DFT results

| Crystal | Case | Theory | Remark | Result |
|---|---|---|---|---|
| a free-standing (10-10) film of 6 cation layers cut from wurtzite (P63mc) GaN | 2×1 cell, with 3 H2O taken up on each face per 33 Å² cell | r2SCAN+rVV10 | this method missed its lab check | surface energy γ (mean of both faces, relative to the crystal and free H2O at 0 K) -0.88 J/m^2; adsorption energy per H2O relative to the bare film (negative if favorable) -2.045 eV |
| Hf(N(CH3)2)Cp adsorbed on Hf/N-terminated HfN(100) | - | rev-vdW-DF2 | the program warned about an electronic state | minimum adsorbate–surface Hf–N distance 2.12 angstrom; minimum Hf-Hf bond length between adsorbate and surface 3.10 angstrom; minimum adsorbate–surface N–Hf distance 2.33 angstrom; minimum adsorbate–surface C–Hf distance 2.82 angstrom; Hf-N bond length of the adsorbed species 2.22 angstrom; C-N bond length of the adsorbed species 1.47 angstrom |